DFT results

Task: estimate the r2SCAN+rVV10 result for NdCeNa2Se4 (space group P2/m).
Answer: electron DOS mass m_de 0.82 m₀, conduction band effective density of states N_c at room temperature 1.9e+19 cm⁻³, splitting between the lowest CB and the next like-spin CB 0.00 eV, absolute energy difference between the majority- and minority-spin conduction band edges 0.08 eV, hole DOS mass m_dh 16 m₀ and effective density of states for holes at room temperature 1.6e+21 cm⁻³

Task: estimate the r2SCAN+rVV10 result for C10H4CuN5O2 (space group P-1).
Answer: electron DOS mass m_de 2.8 m₀, conduction band effective density of states N_c at room temperature 1.2e+20 cm⁻³, CB1–CB2 separation 0.06 eV, effective mass of holes 1.9 m₀, hole DOS mass m_dh 3.9 m₀ and effective density of states for holes at room temperature 1.9e+20 cm⁻³

Q: What does r2SCAN+U give for TaFeZn2O6 (space group P21/m)?
A: The electron DOS mass m_de is 13 m₀, the conduction band effective density of states N_c at room temperature is 1.2e+21 cm⁻³, the splitting between the lowest CB and the next like-spin CB is 0.00 eV, the effective mass of holes is 4.1 m₀, the hole DOS mass m_dh is 8.6 m₀ and the effective density of states for holes at room temperature is 6.4e+20 cm⁻³.

Q: What does r2SCAN meta-GGA give for PtRb2Br2F4 (space group I4/mmm)?
A: The electron DOS mass m_de is 1.0 m₀, the conduction band effective density of states N_c at room temperature is 2.6e+19 cm⁻³, the CB1–CB2 separation is 1.36 eV, the effective mass of holes is 2.4 m₀, the hole DOS mass m_dh is 4.1 m₀ and the effective density of states for holes at room temperature is 2.1e+20 cm⁻³.